Computed values

HSE12 run on (100) IrPtSi2Y surface (P4/nmm), 10.2 Å thin film finished: theoretical energy band gap = 0.0 eV
r2SCAN+rVV10 run on (10-11) In2NTi2 surface (R-3m), 8.1 Å thin film finished: theoretical energy band gap = 0.0 eV
HSE run on Br6GeTlY, thin (11-20)-oriented layer, approximately 14 Å thick, indexed in the ordered unit cell, with Cl on the outermost Br sites finished: theoretical energy band gap = 4.2 eV
DD-PBE0 run on F2O6P2Te (P-3) finished: theoretical energy band gap = 6.5 eV